DFT results

With r2SCAN+rVV10 shifted to the HSE06 gap, we obtain for triclinic C12H11ClO4S (P-1, No. 2) a refractive index at 589 nm (at 53° from b) of 1.59, a refractive index at 589 nm (at 30° from c) of 1.81 and a refractive index at 589 nm (at 25° from a) of 1.95.
With r2SCAN+U+rVV10 shifted to the HSE06 gap, we obtain for K2MnBr4Cl2 (I4/mmm) a refractive index at 589 nm (across c) of 3.26 and a refractive index at 589 nm (along c) of 2.71.